Formula  System  Theory  Remark  Result
As-doped ZnO (P63mc, 6.25% of Zn sites substituted, 2.6×10²¹ cm⁻³)  dopants neutral and periodically arranged, cell fixed at undoped r2SCAN, Wyckoff site symmetry m, no SOC  HSE06 on r2SCAN geometries  not checked against measurements; the mass is rough, as the band is strongly mixed  band velocity at the Fermi surface normalized to the undoped band's (corrected for the dopant array's band folding) 0.88
ferroelectric orthorhombic HfO<sub>2</sub>  Va<sub>O</sub>–Y<sub>Hf</sub> pair, charge +2, spin 1/2, on the O site with 3 Hf at a mean 2.10 Å, about C1 symmetry, nucleus: O with 3 Hf at 2.11 to 2.17 Å and 1 Y at 2.82 Å, 2.63 Å from the atom with the most spin  HSE06 hybrid DFT  the electron may be partly the host's own  smallest-magnitude principal value of the ¹⁷O hyperfine tensor -2.37 MHz; ¹⁷O principal hyperfine coupling constant (middle by magnitude) -2.55 MHz; ¹⁷O HFC principal value A<sub>ii</sub> (greatest in magnitude) -19.2 MHz; core correction A<sub>1c</sub> to the ¹⁷O Fermi-contact hyperfine coupling 4.52 MHz
α-AlF<sub>3</sub>(01-12) + 1 AlF<sub>3</sub>  ligand transfer F* + SiI(CH3)3 → I* + SiF(CH3)3, which hands I to the added Al atom (originally bonded to 5 F), simulation cell with a 1.92 nm² cross-section parallel to the surface  RPBE//r2SCAN+rVV10  r2SCAN+rVV10 missed its lab check on barriers; a higher saddle may lie on the way; a lower path may exist; the barrier may be largely the molecule's release from another site; the product has a lower form  overall barrier including desorption (largest rise from any state to a later one) 1.97 eV
amorphous In-Ga-Zn oxide (In:Ga:Zn = 1:1:4)  In atom (neighbours O at 2.11, 2.18, 2.21, 2.21, 2.22 and 2.53 Å; nearest metal Zn at 2.91 Å; 3.64 Å from the defect) at an O vacancy with one H 3.6 Å away (charge 0; as H on metal; the missing O was bonded to 2 In and 2 Zn; the metals nearest to the vacant site are In at 1.9 Å, In at 2.2 Å, Zn at 2.3 Å, Zn at 2.5 Å and In at 3.5 Å)  r2SCAN meta-GGA  not checked against measurements; a learned potential made the glass; it may ionize in a larger cell; this method's Ga and In couplings were 30 to 70% too small in two measured radicals; the isotropic part lacks core polarization; this form is never the stable one in HSE06  isotropic part of the ¹¹⁵In hyperfine tensor 43.3 MHz; principal hyperfine parameter A<sub>ii</sub> of ¹¹⁵In (smallest in magnitude) 41.9 MHz; principal ¹¹⁵In hyperfine coupling constant of intermediate magnitude 42.4 MHz; largest-magnitude principal value of the ¹¹⁵In hyperfine tensor 45.7 MHz